When Y2SnSbTe2 in P-4m2 is calculated with DFT (r2SCAN), the magnetic moment is 0.0 μB per atom. When GaPBr in P-3m1 is calculated with r2SCAN+rVV10, the magnetic moment is 0.0 μB per atom.